DFT results

We ran WC on a freestanding sheet of Mo2Te3S (biaxial in-plane strain ε = +4.8%) and found that its calculated minimum direct band gap is 0.747 eV.